Calculated properties

Within transition-state theory on rev-vdW-DF2//r2SCAN+rVV10, the reaction O-H* + Hf(MeCp)2Me2 → O-Hf(MeCp)2Me* + CH4 (Hf(MeCp)2Me2 = dimethylbis(methylcyclopentadienyl)hafnium) at a full inhibitor layer of aniline (bound by aniline + OH* → C6H6N* + H2O; 4.2 per nm²), less one molecule per cell, on amorphous HfO$_2$ with 6.7 OH/nm² (1.19 nm² surface unit cell, gas-phase pressure of 10 Pa) (remark: not checked against measurements; a surface atom is drawn up, over an unknown barrier; an unconfirmed saddle; one patch of a glass that a learned potential made; with estimated vibrations) is found to have a log10 of the net rate per site in s⁻¹, ignoring competing reactions (150 °C) of -20.7, a log10 of the net rate per site in s⁻¹, ignoring competing reactions (250 °C) of -17.3 and a log10 of the net rate per site in s⁻¹, ignoring competing reactions (350 °C) of -15.1. The reaction [C2H3O2]* + Hf(OiPr)4 → OiPr* + [C2H3O2]Hf(OiPr)3* (Hf(OiPr)4 = tetraisopropoxohafnium) at a full inhibitor layer of acetic acid (bound by AcOH → C2H3O2* + ½ H2; 7.4 per nm²), less one molecule per cell, on bare W(110) slab (1.48 nm² surface unit cell, gas-phase pressure of 10 Pa) was studied in transition-state theory on r2SCAN+rVV10 (remark: not checked against measurements; from a constrained structure, not a true saddle; the final products' energy is unknown; with estimated vibrations), where its log10 of the net rate per site in s⁻¹, ignoring competing reactions (150 °C) equals -47.4, its log10 of the net rate per site in s⁻¹, ignoring competing reactions (250 °C) equals -39.5 and its log10 of the net rate per site in s⁻¹, ignoring competing reactions (350 °C) equals -34.0. Within transition-state theory on optB88-vdW//r2SCAN+rVV10, the reaction Ru(dmbd)(CO)3 → C9H9O3Ru* + H* (by C-H scission; Ru(dmbd)(CO)3 = tricarbonyl(2,3-dimethylbutadiene)ruthenium) at a full inhibitor layer of acetylacetone (enol) (bound by Hacac → C5H7O2* + ½ H2; 2.5 per nm²), less one molecule per cell, on bare Ru(0001) slab (1.57 nm² surface unit cell, gas-phase pressure of 10 Pa) (remark: not checked against measurements; assumes that the H is carried off; the inhibitors move aside, over an unknown barrier; with estimated vibrations) is found to have a log10 of the net rate per site in s⁻¹, ignoring competing reactions (150 °C) of 2.9, a log10 of the net rate per site in s⁻¹, ignoring competing reactions (250 °C) of 1.8 and a log10 of the net rate per site in s⁻¹, ignoring competing reactions (350 °C) of 1.1. The reaction Ru(PhEt)(Et-chd·H)* + H2 → Ru(Et-chd·H)(H2)* + PhEt (with further changes of bonds) on amorphous Al$_2$O$_3$ slab with a coverage of 7.2 OH nm⁻², holding the O-Ru(PhEt)(Et-chd·H)* complex from addition of Ru(PhEt)(Et-chd) to O-H* (1.11 nm² surface unit cell, gas-phase pressure of 10 Pa) was studied in transition-state theory on optB88-vdW//r2SCAN+rVV10 (remark: not checked against measurements; a higher saddle may lie on the way; a lower path may exist; one patch of a glass that a learned potential made; other bonds change too; the slab has a lower form), where its log10 of the net rate per site in s⁻¹, ignoring competing reactions (150 °C) equals 1.4, its log10 of the net rate per site in s⁻¹, ignoring competing reactions (250 °C) equals 1.8, its log10 of the net rate per site in s⁻¹, ignoring competing reactions (350 °C) equals 2.2 and its log10 of the net rate per site in s⁻¹, ignoring competing reactions (450 °C) equals 2.4. The reaction HfCp(NMe2)3 → C11H22HfN3* + H* (by C-H scission; HfCp(NMe2)3 = (cyclopentadienyl)tris(dimethylamido)hafnium) at a full inhibitor layer of acetic acid (bound by AcOH → C2H3O2* + ½ H2; 6.7 per nm²), less one molecule per cell, on bare Cu(111) slab (1.48 nm² surface unit cell, gas-phase pressure of 10 Pa) was studied in transition-state theory on rev-vdW-DF2//r2SCAN+rVV10 (remark: not checked against measurements; a product has no bond to the surface, and might desorb; an unconfirmed saddle; assumes that the H is carried off; with estimated vibrations), where its log10 of the net rate per site in s⁻¹, ignoring competing reactions (150 °C) equals -10.6, its log10 of the net rate per site in s⁻¹, ignoring competing reactions (250 °C) equals -9.1 and its log10 of the net rate per site in s⁻¹, ignoring competing reactions (350 °C) equals -8.0. The reaction [C4H12NSi]* + Mo(C6H6)2 → [C4H12NSi]Mo(C6H6)* + C6H6 at a full inhibitor layer of bis(dimethylamino)dimethylsilane (bound by SiMe2(NMe2)2 + H* → SiC4H12N* + C2H7N; 2.1 per nm²) on amorphous SiO2 with 4.1 OH per nm² (1.45 nm² cell, gas at 10 Pa) was studied in transition-state theory on HSE06-D3(BJ)//r2SCAN+rVV10 (remark: not checked against measurements; a structure isn't fully relaxed; from a constrained structure, not a true saddle; one patch of a glass that a learned potential made; the slab has a lower form; with estimated vibrations), where its log10 of the net rate per site in s⁻¹, ignoring competing reactions (150 °C) equals -19.4, its log10 of the net rate per site in s⁻¹, ignoring competing reactions (250 °C) equals -15.1 and its log10 of the net rate per site in s⁻¹, ignoring competing reactions (350 °C) equals -12.2. The reaction MoOF4 → MoOF3* + F* on hydroxylated m-ZrO$_2$($\bar{1}$11) with 4.5 × 10¹⁴ bridging OH/cm² (1.33 nm² surface unit cell, gas-phase pressure of 10 Pa) was studied in transition-state theory on ωB97M-V//r2SCAN+rVV10 (remark: r2SCAN+rVV10 missed its lab check on sticking probabilities; includes a rearrangement of the surface; the product can fall back, so it assumes a further step that takes 1 s; with estimated vibrations), where its log10 of the net rate per site in s⁻¹, ignoring competing reactions (150 °C) equals -16.7, its log10 of the net rate per site in s⁻¹, ignoring competing reactions (250 °C) equals -13.5, its log10 of the net rate per site in s⁻¹, ignoring competing reactions (350 °C) equals -11.4 and its log10 of the net rate per site in s⁻¹, ignoring competing reactions (450 °C) equals -9.9. Within transition-state theory on HSE06-D3(BJ)//r2SCAN+rVV10, the reaction RuCpEt(CO)2 → Ru(C5H5)Et(CO)* + CO (RuCpEt(CO)2 = dicarbonyl(cyclopentadienyl)(ethyl)ruthenium) on (0001) surface of β-Si$_3$N$_4$ with 6.0 OH and 6.0 NH groups per square nanometre (1.50 nm² surface unit cell, gas-phase pressure of 10 Pa) (remark: r2SCAN+rVV10 missed its lab check on sticking probabilities; the slab has a lower form; with estimated vibrations) is found to have a log10 of the net rate per site in s⁻¹, ignoring competing reactions (150 °C) of -18.7, a log10 of the net rate per site in s⁻¹, ignoring competing reactions (250 °C) of -15.4, a log10 of the net rate per site in s⁻¹, ignoring competing reactions (350 °C) of -13.1 and a log10 of the net rate per site in s⁻¹, ignoring competing reactions (450 °C) of -11.4. The reaction Mo(cht)(CO)3 → Mo(cht)(CO)3* (between the inhibitors; Mo(cht)(CO)3 = tricarbonyl(cycloheptatriene)molybdenum) at a full inhibitor layer of bis(dimethylamino)dimethylsilane (bound by SiMe2(NMe2)2 → SiC6H17N2* + ½ H2; 2.0 per nm²) on bare Mo(110) slab (1.54 nm² surface unit cell, gas-phase pressure of 10 Pa) was studied in transition-state theory on optB88-vdW//r2SCAN+rVV10 (remark: not checked against measurements; from a constrained structure, not a true saddle; the inhibitors move aside, over an unknown barrier; the top may be a constrained point on the way into the layer; with estimated vibrations), where its log10 of the net rate per site in s⁻¹, ignoring competing reactions (150 °C) equals -5.7, its log10 of the net rate per site in s⁻¹, ignoring competing reactions (250 °C) equals -5.3 and its log10 of the net rate per site in s⁻¹, ignoring competing reactions (350 °C) equals -5.0. The reaction EtOH → OEt* + H* (by O-H scission; EtOH = ethanol) on Cu$_2$O(100) with bridging OH at an areal density of 5.6/nm², standing in for copper's native oxide (1.43 nm² surface unit cell, gas-phase pressure of 10 Pa) was studied in transition-state theory on r2SCAN+rVV10 (remark: this method missed its lab check on sticking probabilities; the product can fall back, so it assumes a further step that takes 1 s; with estimated vibrations), where its log10 of the net rate per site in s⁻¹, ignoring competing reactions (150 °C) equals -3.7, its log10 of the net rate per site in s⁻¹, ignoring competing reactions (250 °C) equals -5.6, its log10 of the net rate per site in s⁻¹, ignoring competing reactions (350 °C) equals -6.9 and its log10 of the net rate per site in s⁻¹, ignoring competing reactions (450 °C) equals -7.9. The reaction SiMe3(NMe2) → SiC5H15N(H)* (in which the surface's O-H bond parts, with what it took from the surface in brackets; SiMe3(NMe2) = (dimethylamino)trimethylsilane) on OH/H$_2$O-terminated GaN(0001), with OH on 3/4 and H$_2$O on 1/4 of the topmost Ga atoms (1.05 nm² surface unit cell, gas-phase pressure of 10 Pa) was studied in transition-state theory on ωB97M-V//r2SCAN+rVV10 (remark: r2SCAN+rVV10 missed its lab check on sticking probabilities; no saddle was found; the polar slab has an unscreened field; the product can fall back, so it assumes a further step that takes 1 s; the slab has a lower form), where its log10 of the net rate per site in s⁻¹, ignoring competing reactions (150 °C) equals -5.5, its log10 of the net rate per site in s⁻¹, ignoring competing reactions (250 °C) equals -7.2, its log10 of the net rate per site in s⁻¹, ignoring competing reactions (350 °C) equals -8.4 and its log10 of the net rate per site in s⁻¹, ignoring competing reactions (450 °C) equals -9.2. Within transition-state theory on r2SCAN+rVV10, the reaction [CHO2]* + Ru(EtCp)2 → EtCp* + [CHO2]Ru(EtCp)* (Ru(EtCp)2 = bis(ethylcyclopentadienyl)ruthenium) at a full inhibitor layer of HCOOH (bound by HCOOH → CHO2* + ½ H2; 5.6 per nm²) on pristine TiN(100) (1.78 nm² surface unit cell, gas-phase pressure of 10 Pa) (remark: not checked against measurements; from a constrained structure, not a true saddle; the final products' energy is unknown; with estimated vibrations) is found to have a log10 of the net rate per site in s⁻¹, ignoring competing reactions (150 °C) of -37.1, a log10 of the net rate per site in s⁻¹, ignoring competing reactions (250 °C) of -30.2 and a log10 of the net rate per site in s⁻¹, ignoring competing reactions (350 °C) of -25.5.